Calculated properties

When a neutral missing Pd atom (site 5 of 6) in Au1 In4 Pd15 [P4/mmm, No. 123] (relative to the pure elements, supercell of 40 atoms) is calculated with r2SCAN+SOC (remark: doubtful: it includes the strain energy of another functional's geometry), the formation energy is 1.03 eV.

We ran HSE06 on a (110)-oriented Ag1 In1 Ti1 Zn1 surface [P4mm, No. 99] (8.4-Å-thick slab) and found that its work function is 4.24 eV.

We ran PBEsol on a (100)-oriented Al2 Cu1 Ni1 Ru1 surface [I4mm, No. 107] (4.4-Å-thick slab) and found that its work function is 4.20 eV.

We ran r2SCAN on Cu substituting for Cd in Mg2Cd2Se3Te [C2] (12.5% Cu) and found that its lattice constant a is 13.54 Å, its lattice constant b is 6.139 Å, its lattice constant c is 6.143 Å, its mean distance from the doped site to its 4 nearest neighbours is 2.491 Å and its change in volume per atom is -1.885 %.

When a neutral missing Hf atom (8-fold site) in Hf5 Si4 [P-31m, No. 162] (supercell of 54 atoms, under silicon-rich conditions) is calculated with SevenNet-l3i5 (machine-learned potential), the formation energy is 1.04 eV.

When Sn at the Pd position in Pd6 S1 [P-31c, No. 163] (1 out of 36) is calculated with r2SCAN, the density of states within about 0.4 eV of the Fermi level is 0.552 states/eV per atom.

We ran r2SCAN+rVV10+SOC on ordered PbS0.5Te0.5 [R3m, No. 160] and found that its calculated band gap is 0.63 eV.

When Pd substituting for Sn in fluorite-type PtSn2 [Fm-3m] (1 in 16) is calculated with r2SCAN, the lattice constant a is 6.441 Å, the mean distance from the doped site to its 4 nearest neighbours is 2.893 Å and the change in volume per atom is -2.039 %.

When Pb3Sn3Te5Se [C2/m] is calculated with PBEsol, the mean distance from Te to its 6 nearest neighbours is 3.177 Å and the mean distance from Se to its 6 nearest neighbours is 3.059 Å.

We ran r2SCAN on a neutral Se vacancy (site 6 of 6) in Pb5Sn2Se6Te [P1] (28-atom cell, from the pure elements) (remark: doubtful: it includes the strain energy of another functional's geometry) and found that its formation energy is 2.35 eV.

When a neutral missing O atom (site 1 of 2) in O6 Pb1 Sc2 Zr1 [R3, No. 146] (relative to the pure elements, supercell of 30 atoms) is calculated with vdW-DF (remark: doubtful: it includes the strain energy of another functional's geometry), the formation energy is 6.65 eV.

When a neutral missing Mo atom in Cs1 Fe1 Mo2 O8 [P-3, No. 147] (relative to the pure elements, supercell of 36 atoms) is calculated with PBEsol (remark: not the ground state), the formation energy is 9.81 eV.